Calculated properties

RPBE at r2SCAN's lattice predicts that F on O's site next to P on Si's site in HfSiO4 [I41/amd] (charge -4, C1 symmetry) has a bond length r(P–O) in the defect centre of 1.681 Å and an average distance between the defect F atom and 2 neighboring Hf atoms of 2.146 Å.